DFT results

[r²SCAN] WC (P-6m2), Ni migration by the interstitial mechanism: Bader charge of Ni (at the transition state) = -0.23 e, magnetic moment of Ni (at the transition state) = 0.56 μB, relaxation volume (at the transition state) = 13.1 Å³, shortest Ni-C distance (at the transition state) = 1.94 Å, shortest Ni-W distance (at the transition state) = 2.27 Å
[LC-ωPBE + transition-state theory with a kT/h prefactor] unsaturated bond on a Ge atom bonded to three other Ge atoms, close to the interface of GeO2 on Ge(001), 1.5 Å into the Ge from interface 2, total charge 0, reaction: Ge• + HF → Ge-F + H (remark: one path at one site in one model; the released atom ends up bonded, not free; more than one step, with one saddle converged; not checked against measurements): log10 of the zero-point-corrected reverse rate per second (at 125 °C) = 3.5, log10 of the zero-point-corrected reverse rate per second (at 400 °C) = 7.6